First-principles data

Task: estimate the rev-vdW-DF2 result for the band of the antisymmetric C-H stretch of CH3 bonded to Si (4 modes per cell) at the reacting site after the step O-H* + SiMe3(OMe) → O-SiMe2(OMe)* + CH4 on α-cristobalite SiO2(101) surface with 4.9 single silanol groups per nm² (computational cell 1.6 nm² in area) (remark: such values missed their lab check in r2SCAN+rVV10; the product may have lower forms).
Answer: intensity-weighted mean harmonic frequency 3019 cm-1